DFT results

Calculations on a substrate-free HfO2 film 6 cation layers thick, cut parallel to the (100) plane of the monoclinic P21/c crystal (replacement of 3 O by 2 N at an areal density of 1 per 27 Å² on each face) with HSE06 on r2SCAN+rVV10 geometries (remark: not checked against measurements; the k-mesh can miss a band edge) yield a depth of the bulk conduction band minimum below the mean vacuum level of the two faces of 0.90 eV. With one-shot HSE06 on r2SCAN+rVV10 orbitals and geometries, we obtain for a freestanding Hf0.5Zr0.5O2 membrane with (011) faces and 8 cation layers, derived from the polar oIII polymorph (Pca2_1) (polar axis ∥ c, Hf–Zr alternating planes, -3% biaxial strain, 1(OH⁻ on +P face + H⁺ on −P face) per 35 Å²) (remark: not checked against measurements; it may have no barrier to the lower form; sensitive to the arrangement of H; only metastable; the k-mesh can miss a band edge) an EA (positive polar face) of 2.63 eV and an electron affinity of the negative polar surface of 1.54 eV.